Calculated properties

crystal	symmetry	case	functional	remark	E_form [eV atom⁻¹]	experimental value
Ta3Nb4C7	R-3m	-	PET-MAD-S 1.6 (machine-learned potential)	-	-0.72	-
ZrTiCu	P4/nmm	-	LDA	doubtful: it includes the strain energy of another functional's geometry	-0.12	-
PdNiP	P4/nmm	-	LDA	doubtful: it includes the strain energy of another functional's geometry	-0.53	-
Zr2TiIr2RhIn3	Amm2	-	r2SCAN+SOC	doubtful: it includes the strain energy of another functional's geometry	-0.70	-
α-ferrous molybdate	-	-	LDA	doubtful: it includes the strain energy of another functional's geometry	-2.07	formation enthalpy = -1060.2 kJ/mol (monoclinic, 298 K)
Pt3RhAl4	Im-3m	-	r²SCAN	-	-1.03	-
CaPbMo2O8	I-4	-	r²SCAN	-	-2.40	-
LaAgCuGe2	I-4m2	-	SevenNet-0 (machine-learned potential)	-	-0.51	-
Sr2AlGeAs	P21/m	-	OFR2	doubtful: it includes the strain energy of another functional's geometry	-0.77	-
CaZn2Al2	I4/mmm	-	HSE	doubtful: it includes the strain energy of another functional's geometry	-0.28	-
Ti2RuNiSb2	I-42d	-	GGA-PBEsol	-	-0.63	-
TiNb5CoNi5	Imm2	-	PET-OMat-S (machine-learned potential)	-	-0.17	-
Ca5NbO6	C2/m	-	r²SCAN	-	-2.87	-
Ta3Nb4N7	P3m1	-	GGA-PBEsol	-	-1.33	-
NaTaBr6	C2/m	2D sheet, 1 layer thick	SG4	doubtful: it includes the strain energy of another functional's geometry	-1.13	-
TaPtGe	Pnma	-	LAK	doubtful: it includes the strain energy of another functional's geometry	-0.41	-
Au3Bi5Sb	P31m	-	PET-OMat-S (machine-learned potential)	-	0.01	-
RbCdInI4Br2	C2	-	WC	doubtful: it includes the strain energy of another functional's geometry	-1.00	-
VCr7	I4/mmm	-	r²SCAN	doubtful: the reference from which the result counts may be unsound	0.19	-
Ti2Rh3Cu	P-3m1	-	PET-OMat-S (machine-learned potential)	-	-0.65	-
Y8Ni	P-62m	-	HSE	-	-0.09	-
Nb2AsP	Cm	-	r²SCAN	-	-0.94	-
Al2SbBi	I-42d	-	vdW-DF2	doubtful: it includes the strain energy of another functional's geometry	-0.18	-
Ba4Ag8SnBiAs6	I-42m	-	optPBE-vdW	doubtful: it includes the strain energy of another functional's geometry	-0.48	-